{"compound": "Ba2Mg2Sb2O", "space_group": "P63/mmc", "system": "neutral Ba vacancy (6-fold site), 42-atom cell, from the pure elements", "method": "MACE-MPA-0 (machine-learned potential)", "defect formation energy [eV]": 3.45}
{"compound": "NaScP2O7 (sodium scandium diphosphate)", "space_group": "C2", "method": "HSE06", "remark": "doubtful", "mean electron mass [m_e]": 2.66}
{"compound": "Co4 Ti1 W1", "space_group": "P-6m2", "system": "Hf atom occupying a Ti lattice site, 1 of 6 replaced", "method": "r2SCAN", "lattice constant a [Å]": 4.735, "lattice constant c [Å]": 7.698, "mean distance from the doped site to its 16 nearest neighbours [Å]": 2.832, "change in volume per atom [%]": 0.879}
{"compound": "Ba1 Sn2 Sr1 Zn2", "space_group": "P-3m1", "system": "(11-20) face, 9.2 Å thin film", "method": "optPBE-vdW", "remark": "doubtful: it includes the strain energy of another functional's geometry", "surface energy [J/m2]": 0.78}
{"compound": "Cu1 Mn1 Pt3", "space_group": "Cmcm", "system": "(001) face, 3.9 Å thin film", "method": "HSE12s", "remark": "not the ground state; doubtful: it includes the strain energy of another functional's geometry", "surface energy [J/m2]": 1.88}
{"compound": "As2 Mo3 P6 W1", "space_group": "Cm", "system": "Ge atom occupying a P lattice site (site 2 of 6), 1 of 18 replaced", "method": "r2SCAN+D3(BJ)", "substitution energy [eV]": 1.13}
{"compound": "Ag3 Se8 Sn1 Y3", "space_group": "R-3m", "system": "Cd atom occupying an Ag lattice site, 1 of 6 replaced", "method": "HSE06", "computed widest gap near the Fermi level [eV]": 0.582, "computed gap between filled and empty levels [eV]": 0.000}
{"compound": "YCo2P2", "space_group": "P-3m1", "system": "C substituting for P, 1 in 12", "method": "r2SCAN", "lattice constant a [Å]": 3.685, "lattice constant c [Å]": 6.320, "mean distance from the doped site to its 4 nearest neighbours [Å]": 1.970, "change in volume per atom [%]": -2.163}
{"compound": "Pb2 S1 Se3 Sn2", "space_group": "P4mm", "system": "(110) face, 11.9 Å thin film", "method": "LDA", "electron affinity [eV]": 3.77}
{"compound": "YBiO3", "space_group": "R-3", "system": "(0001) surface, 4.9 Å film", "method": "PBEsol", "ionization energy [eV]": 2.62}
{"compound": "In5AsSb4", "space_group": "Cm", "system": "neutral In-on-Sb antisite (site 2 of 4), 30-atom cell", "method": "HSE06", "computed gap between filled and empty levels [eV]": 0.000}
{"compound": "ZnPb2SnSe2S2", "space_group": "P21/m", "method": "PET-OMat-S (machine-learned potential)", "volume [Å³/atom]": 28.0}
{"compound": "Ir1 O5 Sr1 Zn1", "space_group": "C2/c", "system": "neutral missing O atom (site 1 of 3), pure-element reservoirs, 32-atom supercell", "method": "r2SCAN+D3(BJ)", "defect formation energy [eV]": 2.84}
{"compound": "Si7C", "space_group": "I-42m", "system": "(100) surface, 5.2 Å film", "method": "TASK", "ionization energy [eV]": 4.38}
{"compound": "Ca1 H4 K1 Rb1", "space_group": "I4mm", "system": "(100) face, 6.6 Å thin film", "method": "PBEsol", "surface energy [J/m2]": 0.30}
{"compound": "NiRh2O4 (nickel rhodite)", "space_group": "I4_1/amd", "system": "As atom occupying an O lattice site, 1 of 16 replaced", "method": "HSE06", "density of states within about 0.4 eV of the Fermi level [states/eV per atom]": 0.053, "spin polarisation near the Fermi level [%]": -58.29, "net spin moment of the cell [μB]": 7, "largest spin moment on one atom [μB]": 1.718}
{"compound": "Ca2Rh4NiB4", "space_group": "Fmmm", "system": "Cu substituting for Rh (site 1 of 2), 1 in 12", "method": "HSE06", "substitution energy [eV]": 2.15}
{"compound": "CaGaAl2", "space_group": "Pnma", "system": "(001) surface, 11.3 Å film", "method": "TM", "work function [eV]": 3.75}
{"compound": "Ge8 Si1 Sn3", "space_group": "Pmm2", "system": "P atom occupying a Sn lattice site (next to 2 Si and 2 Sn), 1 of 12 replaced", "method": "LDA", "remark": "doubtful: it includes the strain energy of another functional's geometry", "substitution energy [eV]": 0.01}
{"compound": "C4 Ta3 Zr1", "space_group": "Pmmm", "system": "Ti atom occupying a Zr lattice site, 1 of 4 replaced", "method": "r2SCAN", "lattice constant a [Å]": 3.179, "lattice constant b [Å]": 4.493, "lattice constant c [Å]": 6.370, "mean distance from the doped site to its 6 nearest neighbours [Å]": 2.226, "change in volume per atom [%]": -1.375}
{"compound": "Hf2VSe6", "space_group": "R-3", "method": "rev-vdW-DF2", "energy of formation [eV/atom]": -1.09}
{"compound": "VRuRhZn", "space_group": "F-43m", "system": "Ti substituting for V, 1 in 8", "method": "PBEsol", "substitution energy [eV]": -1.04}
{"compound": "Ag2 Co1 Cu2", "space_group": "Fmmm", "method": "PBEsol+SOC", "net moment [μB/atom]": 0.31}
{"compound": "1T-platinum disulfide", "observed": "a = 3.537 Å (CdI2 type)", "method": "r2SCAN+D3(BJ)", "lattice constant a [Å]": 3.552, "lattice constant c [Å]": 5.091}
{"compound": "ordered NbAs0.375P0.625", "space_group": "Cmm2", "system": "neutral missing As atom (site 1 of 2), calculated in a cell of 32 atoms", "method": "r2SCAN+SOC", "density of states within about 0.4 eV of the Fermi level [states/eV per atom]": 0.344}
{"compound": "F2 O3 Sr2 Ti1", "space_group": "P4/nmm", "system": "(100) face, 3.8 Å thin film", "method": "r2SCAN+D3(BJ)", "surface energy [J/m2]": 0.76}
{"compound": "Fe2Si (diiron silicide)", "space_group": "P-3m1", "system": "Ru atom occupying a Fe lattice site (next to 8 Fe), 1 of 24 replaced", "method": "HSE06", "remark": "doubtful: it includes the strain energy of another functional's geometry", "substitution energy [eV]": 0.00}
{"compound": "Hg1 Na2 Se4 Sn1", "space_group": "I-4", "system": "(100) face, 16.8 Å thin film", "method": "LDA", "computed smallest direct gap [eV]": 1.230}
{"compound": "Br4 I2 K2 Te1", "space_group": "C2/m", "system": "neutral missing I atom, pure-element reservoirs, 36-atom supercell", "method": "SOGGA", "remark": "doubtful: it includes the strain energy of another functional's geometry", "defect formation energy [eV]": 1.36}
{"compound": "Bi3 Fe3 O12 Pb1 Ti1", "space_group": "P1", "system": "neutral missing O atom (site 12 of 12), pure-element reservoirs, 40-atom supercell", "method": "HSE06", "remark": "not the ground state; doubtful: it includes the strain energy of another functional's geometry", "defect formation energy [eV]": 4.31}
{"compound": "O4 Pt1 Sn1", "space_group": "Cmmm", "system": "(010) face, 13.2 Å thin film", "method": "MS0", "work function [eV]": 6.26}
{"compound": "Cs1 F3 In1", "space_group": "R-3", "system": "neutral missing F atom, calculated in a cell of 30 atoms", "method": "r2SCAN", "net spin moment of the cell [μB]": 1, "largest spin moment on one atom [μB]": 0.142}